Calculated properties

PBE+D3(BJ) run on Li₃As (space group P6/mmm, No. 191), (11-20) face, 9.0 Å thick film finished: IP = 3.9 eV